Within r²SCAN, substitutional niobium on the indium site in InP (indium monophosphide) (lowest-energy configuration for each charge state) is found to have a minimum eigenvalue of the elastic dipole tensor P(q = +1), electron chemical potential at the VBM (positive for a defect that expands the host) of -1.3 eV, an intermediate principal component of the defect elastic dipole in charge state +1, Fermi energy at the valence-band maximum, positive for a defect that expands the host of -1.3 eV and a largest principal value of the elastic dipole tensor in charge state +1 with the Fermi level at the VBM (positive for lattice expansion) of -0.5 eV.

Within HSE, substitutional phosphorus on the silicon site adjacent to a missing silicon atom in hafnon (hafnium(IV) silicate) (charge 0, spin 1/2, about C1 symmetry, nucleus: Hf with 8 O at 1.94 to 2.39 Å, 4.29 Å from the atom with the most spin) (remark: the isotropic part lacks core polarization) is found to have a smallest-magnitude principal value of the ¹⁷⁷Hf hyperfine tensor of 5.43 MHz, a principal component of A(¹⁷⁷Hf) with the second-largest magnitude of 5.53 MHz and a principal component of A(¹⁷⁷Hf) with the largest absolute value of 7.29 MHz.

Within optB88-vdW on rev-vdW-DF2 geometries, an ordered monolayer of the phosphonic acid C6H2F5O3P (R-PO(OH)2 → RPO3H* + H*, R = pentafluorophenyl, H* on a surface anion) on bare ZnO(10-10) in the wurtzite structure (remark: this kind of calculation missed its lab check; at one density or more, protons moved, so the layer isn't quite the equation's product) is found to have an energetically most favorable coverage on a per-molecule basis (out of 2.39, 2.98 and 3.98) of 2.39 molecules/nm².

the F-43m GaSb host with germanium incorporated at 3.12% of the antimony lattice positions (5.5×10²⁰ cm⁻³) (without spin-orbit coupling, r2SCAN+rVV10 cell size and shape kept as before doping, periodically spaced neutral dopants) was studied in TASK on r²SCAN geometries (remark: not checked against measurements), where its ΔE_VBM (doped minus undoped, host cores aligned) equals 0.062 eV, its fraction of spectral weight preserved at the valence band edge equals 99 %, its Ge share of the VB edge equals 2.2 %, its CBM energy of the doped crystal relative to the pristine CBM, after alignment at the host cores equals 0.033 eV, its unfolded weight at the conduction band edge Ec equals 99 % and its fraction of the conduction band edge state on germanium equals 1.8 %.

Within TASK, interstitial Si near the interface of HfO2/SiO2 on Si(001) (1.7 Å into the amorphous SiO2 from interface 2, the first interface of SiO2 with HfO2, bonded to 2 O at charge +2, bonded to 3 O + 1 Si at charge 0) (remark: one site in one model; includes a wider rearrangement of the stack; the defect moves or rebonds away from this site; not converged with the cell's size; the same calculation in HSE06 missed its lab check) is found to have a +1/0 trap level above the silicon valence band edge of 0.26 eV.

the protonolysis reaction B(CH3)3(g) + PH3(g) → CH3B(CH3)PH2(g) + CH4(g) was studied in ωB97M-V//ωB97X-D3(BJ), where its Eckart transmission coefficient for the highest-energy transition state at 100 °C equals 2.1, its Eckart transmission coefficient for the highest-energy transition state at 200 °C equals 1.5, its Eckart transmission coefficient for the highest-energy transition state at 300 °C equals 1.3 and its Eckart transmission coefficient for the highest-energy transition state at 400 °C equals 1.2.

The band of the bend of OH bonded to Si (mixed with the Si-O stretch of O bonded to Ru and Si; motion of the slab's own bonds; the 2nd highest in wavenumber of 3 such; one mode per cell) at the reacting site after the step O-Ru(C5H5)(CO)2* + H2O → O-Ru(OH)(CO)2* + CpH (earlier: RuCpEt(CO)2 binds at O-H and loses Et as C2H6) on α-cristobalite SiO2(101) with a single-silanol density of 4.9 nm⁻² (lateral cell size 1.6 nm²) was studied in r²SCAN+rVV10 (remark: the product may have lower forms), where its band composition (share of the assigned motion) equals 44 %.

Within HSE, a sulfur-vacancy complex in diamond (carbon) (charge -1, spin 1/2, about D3d symmetry, nucleus: S with 6 C at 1.97 Å, part of the defect and with the most spin) (remark: the isotropic part lacks core polarization) is found to have a smallest-magnitude principal value of the ³³S hyperfine tensor of 1126 MHz, an intermediate-magnitude principal value of the ³³S hyperfine tensor of 1134 MHz and a largest-magnitude principal value of the ³³S hyperfine tensor of 1134 MHz.

Within DD-PBE0 on HSE06 geometries, substitutional nickel on the germanium site in rutile germanium(IV) oxide (space group P4_2/mnm) (charge -2, spin 1, about D2h symmetry, nucleus: Ge with 6 O at 1.80 to 1.93 Å, 3.43 Å from the atom with the most spin, mean of 4 alike) is found to have an e²qQ/h of ⁷³Ge of 34.2 MHz and a site spin magnetisation (Voronoi-cell integration) of 0.002 electrons.

W randomly substituted for Hf in HfN (hafnium(III) nitride) (space group Fm-3m) (concentration 24% on the hafnium sublattice, 12.0 per 100 sites overall) was studied in GGA-PBEsol, where its RMS atomic displacement from lattice sites equals 0.11 Å and its max. principal strain vs. ideal crystal of equal volume, any cell, ±2 % points equals 0.5 %.

A Zn atom (bonded to 4 O; 3.32 Å from the defect) at an O vacancy (charge +2; the missing O was bonded to 4 Zn; nearest metals Zn at 2.2 Å, Zn at 2.2 Å, Zn at 2.3 Å, Zn at 2.6 Å and In at 2.9 Å) in amorphous In-Zn oxide (In:Zn = 1:5) was studied in r²SCAN (remark: not checked against measurements; a learned potential made the glass; without the cell's charged background, about 0.2 eV higher per unit of positive charge; with the core hole its sign may differ), where its initial-state zinc 1s core-electron binding energy minus its mean value in the film without defects equals 0.01 eV and its Zn 1s binding energy shift in the initial-state approximation, relative to the same atom without the defect equals -0.20 eV.

Within HSE, substitutional gold on the hafnium site in ordered Hf0.5Zr0.5O2 (space group Pc) (μ_tot(q = -4) = 1 μB, μ_tot(q = -5) = 0 μB, q = -4 in a metastable atomic configuration) (remark: one charge is never the lowest (negative U); it has rearranged away from the named sites; an unsure charge correction; such barriers missed their lab check, and real ones can be far lower) is found to have a classical electron capture barrier at charge -4 from the configuration coordinate diagram of 0.17 eV and a ΔEb for e⁻ capture (Marcus), initial charge state -4 of 0.18 eV.

The reaction In* + F* + iPrOH(g) → In(OiPr)* + HF(g) at a top In atom (originally bonded to 3 O and 3 F) on fluorine-terminated bixbyite-type In2O3(111) with a F surface density of 3.4 nm⁻² (lateral cell area of 1.78 nm²) was studied in rev-vdW-DF2//r²SCAN+rVV10 (remark: not checked against measurements), where its energy change on ligand uptake equals -0.21 eV.

Within ωB97M-V/SMD//B3LYP-D4, aqueous hydrolysis of the B-N bond in the boron nitride cluster model B(OH)2-NHBH2 (3 additional explicit water molecules, pure water, associative mechanism) (remark: this method missed its lab check) is found to have an electronic energy of the B–O bond-forming first transition state with respect to the separated reactants of 3.0 kJ/mol, an electronic energy of TS2 (3 H transfers) relative to the separated reactants of 64.4 kJ/mol, an electronic energy of the addition intermediate Int2 relative to the separated-reactant asymptote of 19.9 kJ/mol and a relative electronic energy of TS3 (B-N scission, separated reactants set to zero) of 24.8 kJ/mol.

The band of the skeletal bend at CH bonded to two C and two Mo (the lower in wavenumber of 2 such; 2 modes per cell) at the reacting site before the step C5H5* → C5H4* + H* (earlier: Cp is adsorbed alone) on clean (110) surface of molybdenum (lateral cell size 1.1 nm²) was studied in GGA-PBEsol (remark: such values missed their lab check in r2SCAN+rVV10), where its intensity-weighted mean harmonic frequency equals 552 1/cm.

Within harmonic transition-state theory on RPBE//rev-vdW-DF2, the reaction RuCp(CO)2* → Ru(CO)2* + (Cp)* on Ru(10-11) (remark: a much lower path may exist; DFT didn't follow the whole path) is found to have a base-10 logarithm of the forward reaction rate constant in s⁻¹ at 200 °C of -2.7, a base-10 logarithm of the forward reaction rate constant in s⁻¹ at 300 °C of 0.1, a base-10 logarithm of the forward reaction rate constant in s⁻¹ at 400 °C of 2.1 and a log10 of the backward rate constant in site⁻¹ s⁻¹ at 300 °C and unit coverages of -0.4.